First-principles data

Task: estimate the HSE12 result for the (100) face of Sc₂Se in Pnma (3.6 Å thick film).
Answer: ionization potential 3.56 eV

Q: What does r²SCAN+D3(BJ) give for the (101̄0) face of ordered K₂.₅Li₀.₅Sb in R3̄m (5.1 Å thick film)?
A: The surface energy is 0.34 J/m².

Q: What does HSE give for Sr₄PbS₅ in I4/m?
A: The calculated band gap is 3.13 eV.

Q: What does LDA give for the (101) face of PdNi₂Al₃ in P4/mmm (11.1 Å thick film)?
A: The work function is 4.66 eV.